DFT results

Crystal, Space group, System, Theory, Remark, Result
RbPt2S3, "R-3m, #166", "point defect Ag_{Pt} (6-fold site), 1/8 substitution", DFT (PBEsol), -, a-axis lattice constant 7.126 Å; lattice parameter c 19.75 Å; mean dopant–neighbour distance over the 6 closest atoms 2.509 Å; volume change per atom 0.533 %
AgSbS2(100) surface, "Pnma, #62", thickness t = 12.3 Å, PET-OMat-S (machine-learned potential), -, surface energy per unit area 0.29 J/m^2
Ba3CaRu2O9, "P-3m1, #164", "point defect Fe_{Ru}, 25% Fe doping", DFT (r2SCAN), -, density of states within about 0.4 eV of the Fermi energy 0.055 states/eV per atom; total spin magnetic moment of the cell 0.000 Bohr magnetons; maximum site-projected spin moment 2.373 Bohr magnetons
Ba2NF(10-10) surface, "R-3m, #166", thickness t = 3.4 Å, hybrid DFT (HSE06), -, computed E_gap 0.34 eV
Cr8Ru5(10-11) surface, "R-3m, #166", thickness t = 3.9 Å, DFT (r2SCAN), -, surface energy per unit area 3.09 J/m^2
Ca3Au8Sn3, "P-1, #2", "neutral point defect Sn_{Ca} (next to 12 Au and 4 Sn), 28-atom simulation cell", DFT (r2SCAN), -, density of states within about 0.4 eV of the Fermi energy 0.366 states/eV per atom
RbHS, "R3m, #160", "point defect Ra_{Rb}, 1/12 substitution", MVS, -, computed largest energy gap near the Fermi level 4.053 eV; computed HOMO-LUMO gap 0.000 eV
AuCu4(110) surface, "I4/mmm, #139", thickness t = 7.7 Å, DFT (LDA), -, work function 5.17 eV
CaMg2La, Fm-3m, "neutral Mg vacancy, 32-atom cell", r2SCAN+SOC, -, density of states within about 0.4 eV of the Fermi energy 0.851 states/eV per atom
MgScAu4Zn2, "R-3m, #166", "neutral point defect Au_{Mg}, relative to the pure elements, supercell of 32 atoms", OFR2, doubtful: it includes the strain energy of another functional's geometry, E_f 1.37 eV
SrAuBi, "F-43m, #216", -, DFT (LDA), doubtful: it includes the strain energy of another functional's geometry, ΔHf -0.74 eV/atom
Fe2Pt5Ni3(110) surface, "P4/mmm, #123", thickness t = 7.6 Å, DFT (PBEsol), -, work function 5.25 eV
Ta4FeCo, "I422, #97", -, EAM (force field), without LO-TO splitting, highest-frequency Γ mode without LO–TO splitting 304 cm-1
Y5InSe4(100) surface, "I4/m, #87", thickness t = 9.2 Å, r2SCAN+D3(BJ)-ATM, -, computed E_gap 0.00 eV
bcc Fe, Im-3m, "Mg substituting for Fe, 1 in 32", r2SCAN+rVV10, -, substitution energy 1.00 eV
In2Ga3P3Sb2, "Cm, #8", "neutral point defect P_{Sb} (next to 3 Ga and 1 In), 30-atom simulation cell", mBEEF, -, computed HOMO-LUMO gap 0.000 eV
clausthalite (PbSe), -, "point defect Gd_{Pb}, 1/16 substitution", hybrid DFT (HSE06), "doubtful: the k-mesh, or the interpolation on it, may be too coarse", total spin magnetic moment of the cell 7 Bohr magnetons
AgNiO2(001) surface, "C2/c, #15", thickness t = 7.4 Å, DFT (PBEsol), -, work function 4.99 eV
NaMg2AlSe2S2, "Fmm2, #42", -, DFT (PBEsol), -, effective mass of electrons 0.24 m_e
Na3Ba3As2Bi(10-10) surface, "P-62m, #189", thickness t = 7.1 Å, hybrid DFT (HSE06), -, mean nearest-neighbour distance 3.067 Å; slab thickness between the outermost nuclei 6.069 Å; smallest interatomic separation 2.967 Å
ScCoGa3, "Pm-3m, #221", "neutral point defect Sc_{Ga} (14-fold site), 30-atom simulation cell", DFT (LDA), -, density of states within about 0.4 eV of the Fermi energy 0.594 states/eV per atom
HfZr5O6, "P-62m, #189", -, DFT (PBEsol), -, volume per atom 12.6 A^3/atom
MoO3, "Pnna, #52", "point defect N_{O} (next to 1 Mo), 1/24 substitution", DFT (PBEsol), -, total spin magnetic moment of the cell 1 Bohr magnetons; maximum site-projected spin moment 0.422 Bohr magnetons
HfPt2Si2(100) surface, "I4/mmm, #139", thickness t = 3.9 Å, PET-MAD-S 1.6 (machine-learned potential), -, surface energy per unit area 1.40 J/m^2